Crystal & Space group & System & Method & Remark & Result \\
\hline
monoclinic HfNb₂MoC₄(0 1 0) surface & #12 & 4.7 Å thin film & GGA-PBEsol & - & density of electronic states g(E) within roughly 0.2 eV on either side of the Fermi level 0.602 states/eV per atom \\
trigonal SrAu₂AgAl₂ & #164 & - & HSE06 & - & density of electronic states g(E) within roughly 0.2 eV on either side of the Fermi level 0.251 states/eV per atom \\
Ti3Sb & Pm-3m & - & SG4 & - & density of electronic states g(E) within roughly 0.2 eV on either side of the Fermi level 1.448 states/eV per atom; average vF 2.342 10⁵ m/s \\
orthorhombic Nb₅Bi & #65 & - & r2SCAN-L & - & density of electronic states g(E) within roughly 0.2 eV on either side of the Fermi level 0.834 states/eV per atom \\
tetragonal Y₂HfGa₂ & #127 & - & GGA-PBEsol & doubtful & density of electronic states g(E) within roughly 0.2 eV on either side of the Fermi level 0.768 states/eV per atom \\
NiGe & P6/mmm & (10-10) surface, 10.0 Å film & LDA & - & density of electronic states g(E) within roughly 0.2 eV on either side of the Fermi level 0.684 states/eV per atom \\
monoclinic Rh₂Cu₅(0 0 1) surface & #15 & 10.0 Å thin film & GGA-PBEsol & - & density of electronic states g(E) within roughly 0.2 eV on either side of the Fermi level 1.079 states/eV per atom \\
tetragonal Y₅Bi₄Se(1 0 0) surface & #87 & 14.5 Å thin film & r²SCAN & - & density of electronic states g(E) within roughly 0.2 eV on either side of the Fermi level 0.242 states/eV per atom \\
tetragonal LaIr₂Ge₂(1 0 0) surface & #129 & 8.5 Å thin film & r²SCAN & - & density of electronic states g(E) within roughly 0.2 eV on either side of the Fermi level 0.453 states/eV per atom \\
cubic LaN₂(1 1 0) surface & #225 & 8.1 Å thin film & GGA-PBEsol & - & density of electronic states g(E) within roughly 0.2 eV on either side of the Fermi level 0.652 states/eV per atom \\
SrMg6La5 & - & (001) film, about 8 Å thick ({110} on the underlying cubic axes) & r²SCAN & doubtful & density of electronic states g(E) within roughly 0.2 eV on either side of the Fermi level 1.271 states/eV per atom \\
orthorhombic AgNbSe₃ & #63 & - & GGA-PBEsol & - & density of electronic states g(E) within roughly 0.2 eV on either side of the Fermi level 0.144 states/eV per atom; polycrystalline shear modulus in the Voigt-Reuss-Hill approximation 31.54 GPa; E_VRH 83.68 GPa; Poisson's ratio (Hill) 0.327; polycrystalline longitudinal elastic wave velocity vl 4.153 km s⁻¹; isotropic aggregate VS 2.107 km s⁻¹ \\
orthorhombic Ti₂MoC₃(0 0 1) surface & #62 & 13.7 Å thin film & r²SCAN & - & density of electronic states g(E) within roughly 0.2 eV on either side of the Fermi level 0.343 states/eV per atom \\
monoclinic ordered HfSe₀.₅Te₁.₅ & #6 & freestanding sheet, 1L & vdW-DF3-opt2 & - & density of electronic states g(E) within roughly 0.2 eV on either side of the Fermi level 0.197 states/eV per atom \\
MgAg₂Cu & - & slab cut parallel to the (100) plane, ~10 Å slab cut parallel to the {110} planes of the tetragonal parent structure & LDA & - & density of electronic states g(E) within roughly 0.2 eV on either side of the Fermi level 0.357 states/eV per atom \\
tetragonal LaRhPdP₂ & #129 & - & TM & - & density of electronic states g(E) within roughly 0.2 eV on either side of the Fermi level 0.387 states/eV per atom \\
tetragonal CaRu₄Sn₆(0 0 1) surface & #121 & 9.8 Å thin film & GGA-PBEsol & - & density of electronic states g(E) within roughly 0.2 eV on either side of the Fermi level 0.799 states/eV per atom \\
orthorhombic FeCo₅Ni₁₂(0 1 0) surface & #65 & 10.5 Å thin film & r2SCAN+rVV10 & - & density of electronic states g(E) within roughly 0.2 eV on either side of the Fermi level 0.845 states/eV per atom; degree of spin polarisation around EF -73.21 %; largest atomic spin magnetic moment 3.028 μB \\
BaGa₅ & - & slab cut parallel to the (10-10) plane, approximately 8 Å thick, with Al on the outermost Ga sites & r²SCAN & doubtful & density of electronic states g(E) within roughly 0.2 eV on either side of the Fermi level 0.270 states/eV per atom \\
tetragonal PdAuSn(1 1 0) surface & #107 & 15.0 Å thin film & HSE12s & - & density of electronic states g(E) within roughly 0.2 eV on either side of the Fermi level 0.269 states/eV per atom \\
MgYPt₂ & - & slab cut parallel to the (110) plane, approximately 7 Å thick, with Cd on the outermost Mg sites & HSE03+SOC & - & density of electronic states g(E) within roughly 0.2 eV on either side of the Fermi level 0.237 states/eV per atom \\
tetragonal Ni₂AuIn₂(1 0 0) surface & #127 & 10.3 Å thin film & r²SCAN & - & density of electronic states g(E) within roughly 0.2 eV on either side of the Fermi level 0.541 states/eV per atom \\
Hf₂Co₂In & - & slab cut parallel to the (100) plane, about 7 Å thick, orientation given in the ordered crystal's axes, with iridium in place of the outermost cobalt & rev-vdW-DF2 & - & density of electronic states g(E) within roughly 0.2 eV on either side of the Fermi level 0.747 states/eV per atom \\
Y4SiSe3 & I4/mmm & (100) surface, 5.7 Å film & r²SCAN & doubtful & density of electronic states g(E) within roughly 0.2 eV on either side of the Fermi level 0.375 states/eV per atom \\
Co2Al3 & I4/mmm & - & GGA-PBEsol & - & density of electronic states g(E) within roughly 0.2 eV on either side of the Fermi level 0.414 states/eV per atom; degree of spin polarisation around EF 8.08 %; polycrystalline shear modulus in the Voigt-Reuss-Hill approximation 87.52 GPa; E_VRH 222.2 GPa; elastic tensor component C11 239.2 GPa; elastic tensor component C12 134.5 GPa \\
tetragonal ordered Ta₀.₅Nb₀.₅W₀.₅Mo₀.₅(1 1 0) surface & #99 & 6.8 Å thin film & HSE06 & - & density of electronic states g(E) within roughly 0.2 eV on either side of the Fermi level 0.802 states/eV per atom \\
triclinic Ni₂SeTe₂(1 0 0) surface & #2 & 10.9 Å thin film & HSEsol & - & density of electronic states g(E) within roughly 0.2 eV on either side of the Fermi level 0.392 states/eV per atom \\
Np2Pd2In & P4/mbm & (100) surface, 3.8 Å film & HSE06 & not the ground state; doubtful & density of electronic states g(E) within roughly 0.2 eV on either side of the Fermi level 0.478 states/eV per atom \\
monoclinic Sr₂Ag₂Ga & #15 & - & HSE06 & - & density of electronic states g(E) within roughly 0.2 eV on either side of the Fermi level 0.513 states/eV per atom \\
tetragonal Ir₃Rh₅(1 1 0) surface & #123 & 5.7 Å thin film & r²SCAN & - & density of electronic states g(E) within roughly 0.2 eV on either side of the Fermi level 1.365 states/eV per atom \\
tetragonal MgSc₃Ru₂(1 1 0) surface & #123 & 4.5 Å thin film & HISS & doubtful & density of electronic states g(E) within roughly 0.2 eV on either side of the Fermi level 0.636 states/eV per atom \\
In2GeSTe2 & I4mm & (110) surface, 11.8 Å film & r²SCAN & doubtful & density of electronic states g(E) within roughly 0.2 eV on either side of the Fermi level 0.282 states/eV per atom \\